{"formula": "RbSiH3", "sg": "No. 11", "case": "(100) face, 13.8 Å film", "xc": "HSE06", "computed direct band gap [eV]": 3.314}